Computed values

formula; symmetry; system; theory; remark; WF [eV]
orthorhombic PdGe; -; (001) surface plane, 12.7 Å film; rev-vdW-DF2; -; 4.60
trigonal Pb3Si2C3; P3m1; 2D sheet, 1 layer; LDA; doubtful; 4.58